Calculated properties

Cr3Ge [Pm-3n], Zn substituting for Cr, 1 in 24
functional: r2SCAN
length of lattice vector a: 4.560 Å
doped-site bond distance d_avg, averaged over the 14 nearest neighbours: 2.675 Å
relative variation of the volume per atom: 0.921 %

β-FeB₄O₇
functional: PBEsol+DMFT
long-time d-shell moment in the paramagnet (maximum over sites): 3.876 μB
maximum instantaneous local moment of a d shell: 3.892 μB